Compound; Symmetry; Case; Method; Remark; Formation enthalpy [eV]
In3GaAl4N8; No. 8; V_N^0 (site 2 of 8), pure-element reservoirs, 32-atom supercell; hybrid DFT (HSE06); doubtful: it includes the strain energy of another functional's geometry; 4.1
Au2AgCuIn2; No. 115; Au_Ag^0, pure-element reservoirs, 24-atom supercell; DFT (r2SCAN); -; -0.2
W3Ni2N; No. 213; V_W^0, pure-element reservoirs, 24-atom supercell; optPBE-vdW; doubtful: it includes the strain energy of another functional's geometry; 1.6
BaCa2Au2; Cmc21; neutral Ca vacancy (4-fold site), 30-atom cell, from the pure elements; DFT-PBEsol; -; 1.3
Y6SiAs2Se3; C2/m; neutral Se vacancy (site 2 of 2), 36-atom cell, from the pure elements; hybrid DFT (HSE06); doubtful: it includes the strain energy of another functional's geometry; 4.6
HfPdIn2; No. 123; In_Pd^0, pure-element reservoirs, 32-atom supercell; MS-PBEl; doubtful: it includes the strain energy of another functional's geometry; 2.1
In3PAsSb; No. 115; In_i^0, pure-element reservoirs, 24-atom supercell; r2SCAN+rVV10; doubtful; 2.0
Ca2MgPt4Al3; No. 115; V_Ca^0, pure-element reservoirs, 40-atom supercell; r2SCAN+SOC; doubtful: it includes the strain energy of another functional's geometry; 3.3